Computed values

PET-OMat-S (machine-learned potential) predicts that tetragonal Mn2PtPd5 (space group P4/mmm) (-1.6% equibiaxial strain in (110)) has a mean atomic volume of 15 Å³ per atom.
PBE+D3(BJ) gives monoclinic TiSnNbSe6 (space group Cm) a mean atomic volume of 23 Å³ per atom.